At the DFT (r2SCAN) level, a carbon–nitrogen defect pair (C_Si–Nᵢ) in elemental silicon (charge -1, Cs symmetry, local vibrational mode: the 2nd highest of 5) shows a share of the mode's kinetic energy (on the defect's C) of 0.72, a share of the mode's kinetic energy (on a Si 1.63 Å from the defect's N) of 0.11, a share of the mode's kinetic energy (on a Si 1.94 Å from the defect's C) of 0.07, a share of the mode's kinetic energy (on the defect's N) of 0.04, a share of the mode's kinetic energy (on a Si 1.65 Å from the defect's N) of 0.03 and an angle of the motion from a ⟨110⟩ direction (for the defect's C) of 18 degrees.
According to DFT (r2SCAN), Al on Hf's site next to Si on Hf's site in monoclinic HfO2 (space group P21/c) (charge -1, C1 symmetry, local vibrational mode: the highest of 3) has a share of the mode's kinetic energy (on the defect's Si) of 0.34, a share of the mode's kinetic energy (on an O 1.65 Å from the defect's Si) of 0.29 and a share of the mode's kinetic energy (on an O 1.66 Å from the defect's Si) of 0.27.